r²SCAN-D4/SMD//B3LYP-D4 run on the aqueous cleavage of the Si-N bond of Si(OH)F2-NHSiH3 (a cluster model of silicon nitride) by HF, 3 further explicit waters, etchant at 1 mol/L, associative path (remark: this method missed its lab check; the change with temperature is unreliable; ωB97M-V's Si-N barriers are far below those from measured etch rates) finished: common logarithm of the transition-state theory (TST) rate per bond per second in 1 molar etchant at 80 °C = 7.2